Calculated properties

Calculations on BaSn2O3 (No. 15) (+1.5% shear, axes [001] and [010]) with PBEsol (remark: without LO-TO splitting) yield a top zone-centre optical mode of 597 cm⁻¹.

Calculations on hexagonal Sb2Te (P-3m1) (+1.6% uniaxial strain along [1-100]) with HISS (remark: doubtful) yield a calculated E_gap of 0.2 eV.

Calculations on AgNCO (No. 11) (uniaxial strain ε = -4.5% along [100]) with r2SCAN+D3(BJ)-ATM yield an elastic strain energy of 2.750 meV/atom and a uniaxial stress (+ tensile, − compressive) of -1.500 GPa.

Calculations on TiW3 (No. 71) with r2SCAN yield a mean atomic volume of 16 Å³ per atom.

With HLE16, we obtain for NaLiZrSe3 (No. 12) an orientationally averaged effective hole mass (harmonic average) of 0.582 m0.

With r2SCAN+rVV10, we obtain for Zr4GeC2S (No. 187) a DOS within ~0.2 eV of EF of 0.357 states/eV per atom.

With r2SCAN+D3(BJ)-ATM, we obtain for hafnium diselenide (No. 14) a min. optical phonon freq. at Γ (imag. as negative) of 54.43 cm⁻¹.

With HSE06+BSE, we obtain for SrHfF6 (No. 166) (lattice fixed to that of SrTiF6) an EB of the lowest-lying direct exciton of 2.459 eV, an E_opt (first bright exciton) of 7.290 eV and an index of refraction n at a wavelength of 589 nm accounting for electron-hole attraction of 1.625.